{"formula": "β-Si3N4(0001) surface with OH and NH densities of 6.0 and 6.0 nm⁻², respectively", "case": "HfCl4 adsorbed on a full inhibitor layer of (dimethylamino)trimethylsilane (bound by SiMe3(NMe2) + H* → SiC3H9* + C2H7N; 2.0 per nm²), less one molecule per cell,, 1.50 nm² cell, gas at 10 Pa", "xc": "transition-state theory on optB88-vdW//r2SCAN+rVV10", "remark": "not checked against measurements; the slab has a lower form; with estimated vibrations", "lg θeq for molecular adsorption at 250 °C, with no reactions considered": 0.0}
{"formula": "bare TiN(100) surface", "case": "MoO2Br2 adsorbed on a full inhibitor layer of butanethiol (bound by BuSH → C4H9S* + ½ H2; 5.6 per nm²), 1.78 nm² cell, gas at 10 Pa", "xc": "transition-state theory on rev-vdW-DF2//r2SCAN+rVV10", "remark": "not checked against measurements; the reference layer relaxed to a lower form; with estimated vibrations", "lg θeq for molecular adsorption at 400 °C, with no reactions considered": -11.5}
{"formula": "bare Cu(111)", "case": "MoCl5 adsorbed on a full inhibitor layer of 3-hexyne (bound by hexyne → C6H9* + ½ H2; 2.7 per nm²), 1.48 nm² cell, gas at 10 Pa", "xc": "transition-state theory on optB88-vdW//r2SCAN+rVV10", "remark": "not checked against measurements; with estimated vibrations", "lg θeq for molecular adsorption at 400 °C, with no reactions considered": -0.7}
{"formula": "pristine Ru(0001)", "case": "(cyclopentadienyl)tris(dimethylamido)hafnium adsorbed on a full inhibitor layer of methanethiol (bound by MeSH → CH3S* + ½ H2; 6.3 per nm²), 1.57 nm² cell, gas at 10 Pa", "xc": "transition-state theory on rev-vdW-DF2//r2SCAN+rVV10", "remark": "not checked against measurements; with estimated vibrations", "lg θeq for molecular adsorption at 250 °C, with no reactions considered": -10.8}
{"formula": "a-HfO2 slab with 6.7 surface OH per nm²", "case": "(2,4-dimethylpentadienyl)(ethylcyclopentadienyl)ruthenium adsorbed, 1.19 nm² cell, gas at 10 Pa", "xc": "transition-state theory on r2SCAN+rVV10", "remark": "not checked against measurements; one patch of a glass that a learned potential made", "lg θeq for molecular adsorption at 250 °C, with no reactions considered": -1.4}
{"formula": "a-Al2O3 slab with 7.2 surface OH per nm²", "case": "MoO2Cl2 adsorbed on a full inhibitor layer of butylamine (bound by BuNH2 + OH* → C4H10N* + H2O; 3.6 per nm²), less one molecule per cell,, 1.11 nm² cell, gas at 10 Pa", "xc": "transition-state theory on ωB97M-V//r2SCAN+rVV10", "remark": "not checked against measurements; one patch of a glass that a learned potential made; the slab has a lower form; with estimated vibrations", "lg θeq for molecular adsorption at 400 °C, with no reactions considered": -4.0}
{"formula": "amorphous SiO2 with 4.1 OH per nm²", "case": "HfCl4 adsorbed on a full inhibitor layer of acetic acid (bound by AcOH + OH* → C2H3O2* + H2O; 3.4 per nm²), less one molecule per cell,, 1.45 nm² cell, gas at 10 Pa", "xc": "transition-state theory on optB88-vdW//r2SCAN+rVV10", "remark": "not checked against measurements; one patch of a glass that a learned potential made; the slab has a lower form; with estimated vibrations", "lg θeq for molecular adsorption at 250 °C, with no reactions considered": -1.6}
{"formula": "pristine Mo(110)", "case": "trimethylindium adsorbed on a full inhibitor layer of butanethiol (bound by BuSH → C4H9S* + ½ H2; 5.9 per nm²), 1.54 nm² cell, gas at 10 Pa", "xc": "transition-state theory on optB88-vdW//r2SCAN+rVV10", "remark": "not checked against measurements; with estimated vibrations", "lg θeq for molecular adsorption at 250 °C, with no reactions considered": -7.9}
{"formula": "pristine W(110)", "case": "Mo(C6H6)2 adsorbed on a full inhibitor layer of bis(dimethylamino)dimethylsilane (bound by SiMe2(NMe2)2 → SiC4H12N* + C2H6N*; 1.3 per nm²), less one molecule per cell,, 1.48 nm² cell, gas at 10 Pa", "xc": "transition-state theory on optB88-vdW//r2SCAN+rVV10", "remark": "not checked against measurements; a structure isn't fully relaxed; with estimated vibrations", "lg θeq for molecular adsorption at 250 °C, with no reactions considered": 0.0}
{"formula": "H-terminated Si(110) (one H per top-layer Si atom)", "case": "AsH3 adsorbed, 1.25 nm² cell, gas at 10 Pa", "xc": "transition-state theory on optB88-vdW//r2SCAN+rVV10", "remark": "not checked against measurements", "lg θeq for molecular adsorption at 250 °C, with no reactions considered": -8.5}
{"formula": "hydroxylated ZrO2(-111) in the monoclinic phase, with 4.5 bridging OH/nm²", "case": "HfCl4 adsorbed on a full inhibitor layer of butylphosphonic acid (bound by BuPO3H2 + OH* → PC4H10O3* + H2O; 4.5 per nm²), 1.33 nm² cell, gas at 10 Pa", "xc": "transition-state theory on ωB97M-V//r2SCAN+rVV10", "remark": "not checked against measurements; the reference layer relaxed to a lower form; with estimated vibrations", "lg θeq for molecular adsorption at 250 °C, with no reactions considered": 0.0}
{"formula": "a-Ta2O5 slab with 4.7 surface OH per nm²", "case": "pyridine adsorbed, 1.27 nm² cell, gas at 10 Pa", "xc": "transition-state theory on r2SCAN+rVV10", "remark": "not checked against measurements; one patch of a glass that a learned potential made; the slab has a lower form", "lg θeq for molecular adsorption at 250 °C, with no reactions considered": -0.3}
{"formula": "clean (001) surface of C54-TiSi2", "case": "H2 adsorbed, 1.57 nm² cell, gas at 10 Pa", "xc": "transition-state theory on optB88-vdW//r2SCAN+rVV10", "remark": "not checked against measurements; the slab has a lower form", "lg θeq for molecular adsorption at 250 °C, with no reactions considered": -6.9}